[DFT (PBEsol)] BaPtGa2 [R-3m]: orientationally averaged ρλ figure of merit = 11.61 10⁻¹⁶ Ω m², basal-plane resistivity scaling figure of merit (ρ0λ) = 9.092 10⁻¹⁶ Ω m², product of resistivity and electron mean free path along the c direction = 26.05 10⁻¹⁶ Ω m², Poisson's ratio from the Hill-averaged bulk and shear moduli = 0.313, vL (polycrystal) = 3.549 km/s, shear sound speed (polycrystalline) = 1.850 km/s
[DFT (PBEsol)] MgRh2B2 [I4/mmm], on the lattice of MgCo2B2 (remark: doubtful: two programs disagree under PBEsol): orientationally averaged ρλ figure of merit = 15.71 10⁻¹⁶ Ω m², basal-plane resistivity scaling figure of merit (ρ0λ) = 12.83 10⁻¹⁶ Ω m²
[DFT (PBEsol)] nickel diarsenide [Pnnm], in the NiP2 lattice (remark: doubtful: two programs disagree under PBEsol): orientationally averaged ρλ figure of merit = 15.30 10⁻¹⁶ Ω m²
[DFT (PBEsol)] HfPdIn2 [P4/mmm]: orientationally averaged ρλ figure of merit = 14.94 10⁻¹⁶ Ω m², basal-plane resistivity scaling figure of merit (ρ0λ) = 15.11 10⁻¹⁶ Ω m², product of resistivity and electron mean free path along the c direction = 14.61 10⁻¹⁶ Ω m², Poisson's ratio from the Hill-averaged bulk and shear moduli = 0.327, vL (polycrystal) = 4.056 km/s, shear sound speed (polycrystalline) = 2.058 km/s
[DFT (PBEsol)] Nb2VAu [P4/mmm]: orientationally averaged ρλ figure of merit = 8.848 10⁻¹⁶ Ω m², basal-plane resistivity scaling figure of merit (ρ0λ) = 9.389 10⁻¹⁶ Ω m², product of resistivity and electron mean free path along the c direction = 7.933 10⁻¹⁶ Ω m², Poisson's ratio from the Hill-averaged bulk and shear moduli = 0.403, vL (polycrystal) = 4.719 km/s, shear sound speed (polycrystalline) = 1.899 km/s
[DFT (PBEsol)] IrCuAl2 [P-6m2]: orientationally averaged ρλ figure of merit = 8.033 10⁻¹⁶ Ω m², basal-plane resistivity scaling figure of merit (ρ0λ) = 9.072 10⁻¹⁶ Ω m², product of resistivity and electron mean free path along the c direction = 6.537 10⁻¹⁶ Ω m², Poisson's ratio from the Hill-averaged bulk and shear moduli = 0.301, vL (polycrystal) = 5.300 km/s, shear sound speed (polycrystalline) = 2.828 km/s
[DFT (PBEsol)] Sc2TiGa [P4/mmm]: orientationally averaged ρλ figure of merit = 12.13 10⁻¹⁶ Ω m², basal-plane resistivity scaling figure of merit (ρ0λ) = 10.15 10⁻¹⁶ Ω m², product of resistivity and electron mean free path along the c direction = 19.89 10⁻¹⁶ Ω m², Poisson's ratio from the Hill-averaged bulk and shear moduli = 0.258, vL (polycrystal) = 5.756 km/s, shear sound speed (polycrystalline) = 3.289 km/s
[DFT (PBEsol)] La2Rh [P-3m1]: orientationally averaged ρλ figure of merit = 13.67 10⁻¹⁶ Ω m², basal-plane resistivity scaling figure of merit (ρ0λ) = 13.26 10⁻¹⁶ Ω m², product of resistivity and electron mean free path along the c direction = 14.59 10⁻¹⁶ Ω m², Poisson's ratio from the Hill-averaged bulk and shear moduli = 0.281, vL (polycrystal) = 2.483 km/s, shear sound speed (polycrystalline) = 1.371 km/s
[DFT (PBEsol)] NbPdSi [I4mm]: orientationally averaged ρλ figure of merit = 13.13 10⁻¹⁶ Ω m², basal-plane resistivity scaling figure of merit (ρ0λ) = 10.40 10⁻¹⁶ Ω m², product of resistivity and electron mean free path along the c direction = 27.67 10⁻¹⁶ Ω m², Poisson's ratio from the Hill-averaged bulk and shear moduli = 0.364, vL (polycrystal) = 5.738 km/s, shear sound speed (polycrystalline) = 2.650 km/s
[DFT (PBEsol)] MgNi2In [P4/mmm]: orientationally averaged ρλ figure of merit = 8.131 10⁻¹⁶ Ω m², basal-plane resistivity scaling figure of merit (ρ0λ) = 8.246 10⁻¹⁶ Ω m², product of resistivity and electron mean free path along the c direction = 7.911 10⁻¹⁶ Ω m², Poisson's ratio from the Hill-averaged bulk and shear moduli = 0.340, vL (polycrystal) = 4.882 km/s, shear sound speed (polycrystalline) = 2.402 km/s
[DFT (PBEsol)] TiRuCu [I4mm]: orientationally averaged ρλ figure of merit = 10.20 10⁻¹⁶ Ω m², basal-plane resistivity scaling figure of merit (ρ0λ) = 12.53 10⁻¹⁶ Ω m², product of resistivity and electron mean free path along the c direction = 7.429 10⁻¹⁶ Ω m², Poisson's ratio from the Hill-averaged bulk and shear moduli = 0.341, vL (polycrystal) = 5.745 km/s, shear sound speed (polycrystalline) = 2.820 km/s
[DFT (PBEsol)] LaYSeS [R3m]: orientationally averaged ρλ figure of merit = 20.16 10⁻¹⁶ Ω m², basal-plane resistivity scaling figure of merit (ρ0λ) = 16.70 10⁻¹⁶ Ω m², product of resistivity and electron mean free path along the c direction = 34.48 10⁻¹⁶ Ω m², Poisson's ratio from the Hill-averaged bulk and shear moduli = 0.297, vL (polycrystal) = 4.871 km/s, shear sound speed (polycrystalline) = 2.619 km/s
[DFT (PBEsol)] NiCu2Al [P4/mmm]: orientationally averaged ρλ figure of merit = 7.596 10⁻¹⁶ Ω m², basal-plane resistivity scaling figure of merit (ρ0λ) = 7.273 10⁻¹⁶ Ω m², product of resistivity and electron mean free path along the c direction = 8.339 10⁻¹⁶ Ω m², Poisson's ratio from the Hill-averaged bulk and shear moduli = 0.328
[DFT (PBEsol)] ZrTi2Cu [P4/mmm]: orientationally averaged ρλ figure of merit = 15.32 10⁻¹⁶ Ω m², basal-plane resistivity scaling figure of merit (ρ0λ) = 12.74 10⁻¹⁶ Ω m², product of resistivity and electron mean free path along the c direction = 25.75 10⁻¹⁶ Ω m², Poisson's ratio from the Hill-averaged bulk and shear moduli = 0.331, vL (polycrystal) = 5.397 km/s, shear sound speed (polycrystalline) = 2.715 km/s
[DFT (PBEsol)] MoCu2 [Fd-3m] (remark: doubtful: two programs disagree under PBEsol): orientationally averaged ρλ figure of merit = 9.137 10⁻¹⁶ Ω m²
[DFT (PBEsol)] Nb2Mo [I4/mmm]: orientationally averaged ρλ figure of merit = 5.886 10⁻¹⁶ Ω m², basal-plane resistivity scaling figure of merit (ρ0λ) = 5.451 10⁻¹⁶ Ω m², product of resistivity and electron mean free path along the c direction = 7.003 10⁻¹⁶ Ω m², Poisson's ratio from the Hill-averaged bulk and shear moduli = 0.367, vL (polycrystal) = 5.598 km/s, shear sound speed (polycrystalline) = 2.567 km/s
[DFT (PBEsol)] NbTi2Ru [P4/mmm]: orientationally averaged ρλ figure of merit = 7.617 10⁻¹⁶ Ω m², basal-plane resistivity scaling figure of merit (ρ0λ) = 6.104 10⁻¹⁶ Ω m², product of resistivity and electron mean free path along the c direction = 15.11 10⁻¹⁶ Ω m², Poisson's ratio from the Hill-averaged bulk and shear moduli = 0.329, vL (polycrystal) = 5.868 km/s, shear sound speed (polycrystalline) = 2.960 km/s
[DFT (PBEsol)] ZrCuSn [P63/mmc]: orientationally averaged ρλ figure of merit = 22.14 10⁻¹⁶ Ω m², basal-plane resistivity scaling figure of merit (ρ0λ) = 42.80 10⁻¹⁶ Ω m², product of resistivity and electron mean free path along the c direction = 11.27 10⁻¹⁶ Ω m², relative total energy (P63mc phase taken as zero) = 11.30 meV/atom, Poisson's ratio from the Hill-averaged bulk and shear moduli = 0.271, vL (polycrystal) = 5.082 km/s
[DFT (PBEsol)] ordered NbW0.5Mo0.5 [P4/mmm]: orientationally averaged ρλ figure of merit = 6.735 10⁻¹⁶ Ω m², basal-plane resistivity scaling figure of merit (ρ0λ) = 6.667 10⁻¹⁶ Ω m², product of resistivity and electron mean free path along the c direction = 6.874 10⁻¹⁶ Ω m², Poisson's ratio from the Hill-averaged bulk and shear moduli = 0.340, vL (polycrystal) = 5.497 km/s, shear sound speed (polycrystalline) = 2.704 km/s
[DFT (PBEsol)] AgPdCuSn [I-4m2]: orientationally averaged ρλ figure of merit = 9.007 10⁻¹⁶ Ω m², basal-plane resistivity scaling figure of merit (ρ0λ) = 9.158 10⁻¹⁶ Ω m², product of resistivity and electron mean free path along the c direction = 8.718 10⁻¹⁶ Ω m², Poisson's ratio from the Hill-averaged bulk and shear moduli = 0.391, vL (polycrystal) = 4.162 km/s, shear sound speed (polycrystalline) = 1.762 km/s
[DFT (PBEsol)] BaNiCu2 [R-3m]: orientationally averaged ρλ figure of merit = 13.71 10⁻¹⁶ Ω m², basal-plane resistivity scaling figure of merit (ρ0λ) = 10.93 10⁻¹⁶ Ω m², product of resistivity and electron mean free path along the c direction = 27.89 10⁻¹⁶ Ω m², Poisson's ratio from the Hill-averaged bulk and shear moduli = 0.333
[DFT (PBEsol)] ZnY2Sc [P4/mmm]: orientationally averaged ρλ figure of merit = 14.57 10⁻¹⁶ Ω m², basal-plane resistivity scaling figure of merit (ρ0λ) = 11.88 10⁻¹⁶ Ω m², product of resistivity and electron mean free path along the c direction = 26.63 10⁻¹⁶ Ω m², Poisson's ratio from the Hill-averaged bulk and shear moduli = 0.268, vL (polycrystal) = 4.372 km/s, shear sound speed (polycrystalline) = 2.463 km/s
[DFT (PBEsol)] CaCuZnAl [R3m]: orientationally averaged ρλ figure of merit = 12.72 10⁻¹⁶ Ω m², basal-plane resistivity scaling figure of merit (ρ0λ) = 10.59 10⁻¹⁶ Ω m², product of resistivity and electron mean free path along the c direction = 21.35 10⁻¹⁶ Ω m², Poisson's ratio from the Hill-averaged bulk and shear moduli = 0.246, vL (polycrystal) = 4.995 km/s, shear sound speed (polycrystalline) = 2.900 km/s
[DFT (PBEsol)] ordered Hf0.75Zr0.25 [P-6m2]: orientationally averaged ρλ figure of merit = 15.69 10⁻¹⁶ Ω m², basal-plane resistivity scaling figure of merit (ρ0λ) = 15.73 10⁻¹⁶ Ω m², product of resistivity and electron mean free path along the c direction = 15.60 10⁻¹⁶ Ω m², Poisson's ratio from the Hill-averaged bulk and shear moduli = 0.300, vL (polycrystal) = 3.854 km/s, shear sound speed (polycrystalline) = 2.060 km/s
[DFT (PBEsol)] Mg2ZrLi [P4/mmm]: orientationally averaged ρλ figure of merit = 11.65 10⁻¹⁶ Ω m², basal-plane resistivity scaling figure of merit (ρ0λ) = 9.610 10⁻¹⁶ Ω m², product of resistivity and electron mean free path along the c direction = 20.26 10⁻¹⁶ Ω m², Poisson's ratio from the Hill-averaged bulk and shear moduli = 0.267, vL (polycrystal) = 4.745 km/s, shear sound speed (polycrystalline) = 2.675 km/s
[DFT (PBEsol)] Y2RuMg [P4/mmm]: orientationally averaged ρλ figure of merit = 16.19 10⁻¹⁶ Ω m², basal-plane resistivity scaling figure of merit (ρ0λ) = 18.77 10⁻¹⁶ Ω m², product of resistivity and electron mean free path along the c direction = 12.70 10⁻¹⁶ Ω m², Poisson's ratio from the Hill-averaged bulk and shear moduli = 0.301, vL (polycrystal) = 4.139 km/s, shear sound speed (polycrystalline) = 2.209 km/s
[DFT (PBEsol)] Au2In [I4/mmm]: orientationally averaged ρλ figure of merit = 9.129 10⁻¹⁶ Ω m², basal-plane resistivity scaling figure of merit (ρ0λ) = 8.640 10⁻¹⁶ Ω m², product of resistivity and electron mean free path along the c direction = 10.29 10⁻¹⁶ Ω m², Poisson's ratio from the Hill-averaged bulk and shear moduli = 0.422, vL (polycrystal) = 3.031 km/s, shear sound speed (polycrystalline) = 1.112 km/s
[r2SCAN meta-GGA] LaTi2Ga2 [I4/mmm], in the LaSc2Ga2 lattice: orientationally averaged ρλ figure of merit = 15.54 10⁻¹⁶ Ω m², basal-plane resistivity scaling figure of merit (ρ0λ) = 19.30 10⁻¹⁶ Ω m², product of resistivity and electron mean free path along the c direction = 11.20 10⁻¹⁶ Ω m²
[DFT (PBEsol)] Ir2Au [I4/mmm]: orientationally averaged ρλ figure of merit = 6.593 10⁻¹⁶ Ω m², basal-plane resistivity scaling figure of merit (ρ0λ) = 6.439 10⁻¹⁶ Ω m², product of resistivity and electron mean free path along the c direction = 6.923 10⁻¹⁶ Ω m², Poisson's ratio from the Hill-averaged bulk and shear moduli = 0.330, vL (polycrystal) = 4.411 km/s, shear sound speed (polycrystalline) = 2.224 km/s
[DFT (PBEsol)] ZrHfRu2 [P4/mmm]: orientationally averaged ρλ figure of merit = 18.46 10⁻¹⁶ Ω m², basal-plane resistivity scaling figure of merit (ρ0λ) = 18.61 10⁻¹⁶ Ω m², product of resistivity and electron mean free path along the c direction = 18.15 10⁻¹⁶ Ω m², Poisson's ratio from the Hill-averaged bulk and shear moduli = 0.299, vL (polycrystal) = 5.331 km/s, shear sound speed (polycrystalline) = 2.854 km/s
[DFT (PBEsol)] La2InGe [P4/mmm]: orientationally averaged ρλ figure of merit = 17.73 10⁻¹⁶ Ω m², basal-plane resistivity scaling figure of merit (ρ0λ) = 18.34 10⁻¹⁶ Ω m², product of resistivity and electron mean free path along the c direction = 16.62 10⁻¹⁶ Ω m², Poisson's ratio from the Hill-averaged bulk and shear moduli = 0.287, vL (polycrystal) = 3.773 km/s, shear sound speed (polycrystalline) = 2.062 km/s
[r2SCAN meta-GGA] Ni2CuGa [I-4m2], in the Ni2CuAl lattice: orientationally averaged ρλ figure of merit = 8.479 10⁻¹⁶ Ω m², basal-plane resistivity scaling figure of merit (ρ0λ) = 10.68 10⁻¹⁶ Ω m², product of resistivity and electron mean free path along the c direction = 6.004 10⁻¹⁶ Ω m²